{"compound": "tetragonal ordered Hf0.75Zr0.25O2", "space_group": "No. 111", "method": "PBEsol", "modulus of elasticity in shear [GPa]": 69, "elastic modulus [GPa]": 185}
{"compound": "layered alpha-lithium aluminate", "method": "r²SCAN+rVV10", "net magnetization [μB/atom]": 0.0}
{"compound": "orthorhombic Sr14Ge11N6", "space_group": "No. 59", "method": "r²SCAN+rVV10", "bulk modulus [GPa]": 51}
{"compound": "orthorhombic Sn2Ge3PI", "space_group": "No. 43", "method": "HSE06", "calculated bandgap energy [eV]": 0.4}